First-principles data

When ruthenium at the hafnium position (15-fold site) in AlHf3N in Cmcm, No. 63 (1-in-18 replacement) is calculated with r2SCAN meta-GGA, the electronic density of states near the Fermi level (within about 0.4 eV) is 0.459 states/eV per atom. We ran DFT (PBEsol) on carbon at the oxygen position in rocksalt cadmium monoxide (1-in-16 replacement) (remark: doubtful: the average over energy may be far from the value at the Fermi level itself, and can even change the other way) and found that its electronic density of states near the Fermi level (within about 0.4 eV) is 0.257 states/eV per atom. When a neutral zirconium-on-hafnium antisite defect in CrZr2HfN4 in I-4m2, No. 119 (supercell size: 32 atoms) is calculated with BLYP, the electronic density of states near the Fermi level (within about 0.4 eV) is 0.398 states/eV per atom, the spin polarisation of the electronic states near the Fermi level is 25.55 %, the cell spin magnetic moment is 11.49 Bohr magnetons and the largest single-site spin moment (m_max) is 2.789 Bohr magnetons. We ran PET-OMAD-S (machine-learned potential) on ZnTi5Sb2 in I4/mcm, No. 140 and found that its mean atomic volume is 17.1 Å3/atom. When Al7Ag2La3 in R-3m, No. 166 is calculated with PET-OMAD-S (machine-learned potential), the formation energy per atom is -0.41 eV per atom. We ran rev-vdW-DF2 on the Rh2BaB2(101) surface in I4/mmm, No. 139 (7.3 Å thick) and found that its electron work function is 4.02 eV. We ran PET-MAD-S 1.6 (machine-learned potential) on Mo4W2Nb in Fmmm, No. 69 and found that its mean atomic volume is 16.1 Å3/atom. When copper at the nickel position in trinickel nitride (Ni3N) in P6322, No. 182 (1-in-18 replacement) is calculated with DFT (PBEsol), the substitutional energy is 0.49 eV. When the layered perovskite SRO214(001) surface in I4/mmm, No. 139 (19.0 Å thick) is calculated with DFT (PBEsol), the electron work function is 2.50 eV. We ran DFT (PBEsol) on a neutral V vacancy in Zr2V3Pt in P63/mmc (36-atom cell, from the pure elements) and found that its formation energy is 2.74 eV. When germanium at the tin position in SnPd2Ca in P63/mmc, No. 194 (1-in-8 replacement) is calculated with r2SCAN meta-GGA, the cell length a is 4.541 Å, the c is 9.267 Å, the mean dopant–neighbour distance over the 6 closest atoms is 2.624 Å and the ΔV_atom/V_atom is -0.848 %. We ran r2SCAN meta-GGA on Sc3AsTe in P21/m, No. 11 and found that its mean atomic volume is 22.7 Å3/atom. We ran r2SCAN+SOC on tungsten at the tantalum position in TaZrHfSi6 in P2, No. 3 (1-in-4 replacement) and found that its electronic density of states near the Fermi level (within about 0.4 eV) is 0.246 states/eV per atom. We ran PET-OMAD-S (machine-learned potential) on the (100) surface of BaAu2AgGa in I-4m2 (4.4 Å film) and found that its surface energy γ is 0.69 J m⁻². We ran optB88-vdW on an ultrathin sheet of TaHfS3Se in Pm, No. 6 (number of layers: 2) and found that its electronic density of states near the Fermi level (within about 0.2 eV) is 0.386 states/eV per atom. When RhCo3As4P4 in P1, No. 1 is calculated with WC (remark: doubtful), the harmonic mean of the directional hole effective masses is 0.662 m_e.